amorphous In2O3, O atom (bonded to 3 In; 3.02 Å from the defect) at interstitial H (charge -1; as a hydroxyl; nearest metals In at 2.7 Å, In at 2.8 Å, In at 2.9 Å, In at 3.2 Å and In at 3.7 Å) by LAK on r²SCAN geometries (remark: such values missed their lab check; a learned potential made the glass; metals trap two of the electrons, and in HSE06 such forms are almost never as stable as charge +1) -> nuclear quadrupole coupling constant C_Q of ¹⁷O 5.75 MHz
a-GaZnO (Ga:Zn = 1:1), O atom (bonded to 3 Ga; 3.52 Å from the defect) at interstitial H (charge -1; as a hydroxyl; nearest metals Ga at 2.4 Å, Zn at 2.5 Å, Zn at 2.5 Å, Ga at 2.8 Å and Ga at 3.0 Å) by LAK on r²SCAN geometries (remark: such values missed their lab check; a learned potential made the glass; metals trap two of the electrons) -> nuclear quadrupole coupling constant C_Q of ¹⁷O 5.67 MHz
amorphous In-Ga-Zn-O (In:Ga:Zn = 1:3:6), O atom (bonded to 1 Ga and 2 Zn; 3.88 Å from the defect) at interstitial H (charge -1; as H on metal; nearest metals Zn at 1.6 Å, Zn at 1.8 Å, Ga at 2.5 Å, Zn at 3.1 Å and In at 3.2 Å) by HSE06 on r²SCAN geometries (remark: such values missed their lab check; a learned potential made the glass; usually not the lowest form at this charge) -> nuclear quadrupole coupling constant C_Q of ¹⁷O -4.70 MHz
amorphous In-Ga-Zn oxide (In:Ga:Zn = 2:1:3), O atom (bonded to 1 Ga and 2 Zn; 3.47 Å from the defect) at interstitial H (charge -1; as H on metal; nearest metals In at 1.9 Å, In at 2.0 Å, In at 3.0 Å, Zn at 3.5 Å and Zn at 3.6 Å) by HSE06 on r²SCAN geometries (remark: such values missed their lab check; a learned potential made the glass; usually not the lowest form at this charge; includes a lasting rearrangement of the glass) -> nuclear quadrupole coupling constant C_Q of ¹⁷O 4.46 MHz